Simulation summary

Ba4SrCa3 (space group P4/mmm), neutral Sr-on-Ba antisite, 32 atoms per supercell by r2SCAN+D3(BJ) -> density of states N(E) averaged over approximately EF ± 0.4 eV 1.504 states/eV per atom
MgZr6Al (space group P4/mmm) by r2SCAN+rVV10 -> density of states N(E) averaged over approximately EF ± 0.4 eV 0.873 states/eV per atom
Ti3MoNi4Si4 (space group Pm) by BLYP -> density of states N(E) averaged over approximately EF ± 0.4 eV 0.635 states/eV per atom
La3NiAl5 (space group P31m) by PBEsol -> density of states N(E) averaged over approximately EF ± 0.4 eV 0.683 states/eV per atom
Cr4AuGeC2 (space group P-6m2), Sb-on-Cr substitution (site 2 of 2), 1-in-16 replacement by HSE06 (remark: doubtful: the cells may be in different spin or electronic states, so their differences needn't come from the stated change) -> density of states N(E) averaged over approximately EF ± 0.4 eV 0.246 states/eV per atom, net μ_spin per cell 44.92 μ_B
Zr6AlC4 (space group P21/m) by r2SCAN+SOC -> density of states N(E) averaged over approximately EF ± 0.4 eV 0.339 states/eV per atom
TiCu4ZnAl2 (space group P4/mmm), Li substituting for Zn, 1 in 4 by r2SCAN -> density of states N(E) averaged over approximately EF ± 0.4 eV 0.366 states/eV per atom
Sc2RhGa8 (space group P4/mmm), neutral Ga vacancy (site 1 of 3), 33 atoms per supercell by r2SCAN+D3(BJ)-ATM -> density of states N(E) averaged over approximately EF ± 0.4 eV 0.297 states/eV per atom